Simulation summary

one additional N atom incorporated in an amorphous Ta₅₀N₃₂O₁₈ matrix, in one cell, at the most stable site, with nearby atoms Ta 2.06, Ta 2.11, Ta 2.14, Ta 2.20 Å away
functional: r2SCAN meta-GGA
remark: a most stable site has a host atom moved to another place, and a lower one may have been missed; a learned potential made the glass
wavenumber of the lowest of three localised nitrogen modes in a rigid host: 327 cm⁻¹
frozen-host N vibrational frequency ν_2 (second of three in ascending order): 447 cm⁻¹
N vib. freq. (highest of 3, fixed host): 600 cm⁻¹

subsurface N_i beneath Al/Rh-terminated RhAl(110), 1.3 N atoms/nm², most stable site 2.15 to 4.3 Å deep
functional: rev-vdW-DF2
wavenumber ν̃ of the lowest of three localised nitrogen vibrations in a static lattice: 388 cm⁻¹
wavenumber ν̃ of the second highest of three localised nitrogen vibrations in a static lattice: 427 cm⁻¹
frozen-host frequency of the hardest of the three vibrational modes of the nitrogen atom: 780 cm⁻¹

subsurface N interstitial at the Si-terminated (112) surface of tetragonal WSi₂, the most weakly bound atom of an adsorbed layer of 9.7 N atoms/nm² (8 per cell), with the others left on the surface, most stable site 2.15 to 4.3 Å deep
functional: rev-vdW-DF2
remark: the layer reconstructs the surface, and other reconstructions may be lower
wavenumber ν̃ of the lowest of three localised nitrogen vibrations in a static lattice: 395 cm⁻¹
wavenumber ν̃ of the second highest of three localised nitrogen vibrations in a static lattice: 573 cm⁻¹
frozen-host frequency of the hardest of the three vibrational modes of the nitrogen atom: 683 cm⁻¹